Simulation summary

Ruddlesden-Popper-type Ba₂TiO₄, film with 0% equibiaxial strain in the (001) plane, I4/mmm symmetry, Ruddlesden-Popper prototype cell axes, a ≤ b | LDA (remark: the same calculation in PBEsol on the r2SCAN+rVV10 structure missed its lab check) | optical permittivity along a 5.37 | optical permittivity along b 5.37 | optical permittivity along c 5.07
gaseous AlCl(NCO), name: chloro(isocyanato)aluminium | ωB97X-D3(BJ) | Hirshfeld charge on the Al atom 0.50 e | Hirshfeld charge on the Cl atom -0.20 e | Hirshfeld charge on the isocyanato ligand -0.29 e | Hirshfeld spin population on the Al atom 0.81 | Hirshfeld spin population on the Cl atom 0.10 | Hirshfeld spin population on the isocyanato ligand 0.08
a-GaZnO (Ga:Zn = 5:1), O atom (bonded to 2 Ga and 1 Zn at 1.84 to 2.03 Å) (the lower in coupling of 2 such), defect-free, melt-quenched sample 2 | r2SCAN (remark: such values missed their lab check; a learned potential made the glass; the sign means little, as η is near 1) | quadrupole coupling C_Q of ¹⁷O -5.32 MHz | field-gradient asymmetry η 0.97
electron-induced fragmentation of a free In(PH₃) molecule into a singly charged indium cation, neutral PH₃ and 2 outgoing electrons | r²SCAN-D4//ωB97X-D3(BJ) (remark: not checked against measurements) | thermochemical threshold energy at 0 K 6.11 eV
clean strained-Si (001) surface (2×1, −1.5% in-plane strain), reaction P (second layer) + Si (top layer) → P (top layer) + Si (second layer) (direct exchange between the top two layers; the two bonded atoms swap places directly, with no adatom or vacancy to help), 2.29 nm² surface cell | transition-state theory on HSE06-D3(BJ)//r²SCAN+rVV10 (remark: not checked against measurements; a higher saddle may lie on the way; its electronic state is in doubt) | log10 of the rate constant of crossing the barrier in s⁻¹ (400 °C) 2.5 | log10 of the rate constant of crossing the barrier in s⁻¹ (600 °C) 4.9 | log10 of the rate constant of crossing the barrier in s⁻¹ (800 °C) 6.5 | log10 of the rate constant of crossing the barrier in s⁻¹ (1000 °C) 7.6
amorphous indium gallium zinc oxide (In:Ga:Zn = 3:2:1 in atomic ratio) with interstitial oxygen, at a site where it rests at charge 0 as a peroxide ion, with O bonded to In at 2.11 Å, In at 2.34 Å, In at 2.56 Å, and O bonded to In at 2.17 Å, In at 2.26 Å, In at 2.31 Å | HSE06 (remark: a learned potential made the glass; not checked against measurements, and a related check on crystals missed; a single hole may be bound too weakly; one site in one model; includes a lasting rearrangement of the glass) | transition level below conduction band (0/-1) 0.63 eV | transition level below conduction band (-1/-2) 1.32 eV | transition level above valence band (0/-1) 1.87 eV | transition level above valence band (-1/-2) 1.18 eV
amorphous SiO2 with 4.1 OH per nm², reaction Ru(C6H6)(chd) → Ru(C6H6)* + chd (Ru(C6H6)(chd) = (benzene)(1,3-cyclohexadiene)ruthenium) at a full inhibitor layer of bis(dimethylamino)dimethylsilane (bound by SiMe2(NMe2)2 + H* → SiC4H12N* + C2H7N; 2.1 per nm²), less one molecule per cell,, 1.45 nm² cell | ωB97M-V//r²SCAN+rVV10 (remark: not checked against measurements; from a constrained structure, not a true saddle; one patch of a glass that a learned potential made; the constraint may raise the top; the reference layer relaxed to a lower form; the slab has a lower form; the true top may be higher) | transition-state energy (relative to the separated reactants) 2.74 eV | activation barrier (from the adsorbed state) 3.67 eV | shift of the transition-state energy by the inhibitor (inhibited less uninhibited surface, each at its best site) 2.00 eV
short-circuited MoN(0001)/ZrO₂(001)/MoN(0001) capacitor with a polar Pca2_1 film and Mo-terminated electrodes, single-domain film of 8 cation layers, sharp interfaces, MoN (NiAs structure) strained to the film lattice, P relative to cubic fluorite | LDA on r²SCAN+rVV10 geometries (remark: the same calculation in r2SCAN+rVV10 missed its lab check; the electrode is strained by up to 7.6%; includes any change in the interface's bonding) | change in the electron barrier on polarization switching (pointing away from the electrode minus toward it) -0.66 eV